Task: estimate the DFT (r2SCAN) result for the recoil ejection of HCl from the surface of HCl-modified (2.8 nm⁻²) reconstructed a-SiO$_{2}$ surface with free OH (outward-normal kick to the whole HCl, not covalently bound, Cl 1.35 Å below the topmost atom, 1.45 nm² surface cell at 0 K) (remark: a learned potential made the glass).
Answer: intragroup Cl-H bond length before the kick 1.36 Å, H-O distance at its nearest contact with the surface (before the kick) 1.53 Å, total QTAIM charge of the group prior to recoil -0.04 e and Bader charge on the kicked Cl atom before the kick -0.52 e